Q: What does LDA (VWN) give for Rh₃Au in Pm3̄m (remark: doubtful: it includes the strain energy of another functional's geometry)?
A: The energy of mixing from Au and Rh in the Fm-3m structure is 204.2 meV/atom.